{"compound": "Y2Cu2Te", "space_group": "No. 187", "system": "Mn at the Cu position (Mn_{Cu}) (site 2 of 2), 25% Mn-doped", "method": "HISS", "remark": "doubtful", "net μ_spin per cell [μB]": 3.618}
{"compound": "HgGaTeI", "system": "neutral Hg-on-I antisite (Hg_{I}) in a sheet, 36 atoms per supercell", "method": "r²SCAN", "remark": "doubtful", "E_vac − EF [eV]": 3.86}
{"compound": "Cs2NaAsBr6", "space_group": "Fm-3m", "system": "neutral H interstitial, 30-atom cell", "method": "GGA-PBEsol", "largest atomic shift in the host crystal [angstrom]": 0.575}
{"compound": "(0001)-oriented IrAl3 surface", "space_group": "No. 194", "system": "3.9 Å thick", "method": "GGA-PBEsol", "calculated VBM–CBM gap [eV]": 0.00}
{"compound": "Nb13Rh3", "space_group": "No. 38", "system": "Pt at the Rh position (Pt_{Rh}) (next to 11 Nb and 3 Rh), site fraction 1/6", "method": "r²SCAN", "cell parameter a [angstrom]": 6.579, "length of lattice vector b [angstrom]": 9.188, "c-axis length [angstrom]": 9.111, "average distance from the impurity site to the 14 nearest atoms [angstrom]": 3.011, "ΔV_atom/V_atom [%]": 0.288}
{"compound": "PdSi2P3", "space_group": "No. 44", "system": "neutral P-site vacancy (V_{P}) (next to 1 Pd and 3 Si), 30-site supercell, all Δμ = 0 relative to the elemental phases", "method": "GGA-PBEsol", "defect formation energy [eV]": 2.83}
{"compound": "Sc2HfB6", "space_group": "No. 191", "method": "GGA-PBEsol", "remark": "without LO-TO splitting", "highest optical phonon frequency at Γ [cm-1]": 824}
{"compound": "(10-10)-oriented Ti2Al surface", "space_group": "No. 194", "system": "15.6 Å thick", "method": "r2SCAN+rVV10", "E_vac − EF [eV]": 4.02}